Calculated properties

At the RPBE//rev-vdW-DF2 level, the formation of CH$_3$CHI* and H* from CH$_3$CH$_2$I* on the Ir(111) slab with Cp preadsorbed at a surface density of 1.9 nm⁻² (1.61 nm² surface supercell) (remark: the layer has a lower arrangement that the search missed; further bonds break past the saddle) shows a transition-state energy relative to the separately adsorbed products of 0.91 eV.
According to rev-vdW-DF2, the decomposition of surface-bound HCOOH to surface-bound CHOH and O on Ru(0001) with 2.9 coadsorbed PF$_3$ per nm² (1.02 nm² surface supercell) (remark: this method missed its lab check on clean surfaces' barriers; an adsorbed state may be short-lived) has a transition-state energy relative to the separately adsorbed products of 1.26 eV.